Simulation summary

r2SCAN+rVV10 run on Ca2Ni in #12 finished: nearest neighbours (Ni–Ni) = 2.31 Å, nearest neighbours (Ca–Ni) = 2.88 Å
r2SCAN run on Sr2Pd6SnP in #166 finished: nearest neighbours (Pd–P) = 2.29 Å, nearest neighbours (Pd–Sn) = 2.62 Å, nearest neighbours (Sr–Pd) = 3.34 Å